Simulation summary

Formula; Symmetry; Case; Theory; Result
Cl2N2NbW; Cm; +2.4% biaxial strain parallel to (100); PBE+D3(BJ); average volume per atom 16 A^3/atom
GeMg2N4Si; Pc; external pressure of 10 GPa; r2SCAN; ε(0) 8
GdFe8AsP4; Pmmn; -; PBE+U; average volume per atom 13 A^3/atom
intermetallic TiW6; Fmmm; -; PBEsol; density of electronic states g(E) within roughly 0.2 eV on either side of the Fermi level 0.593 states/eV per atom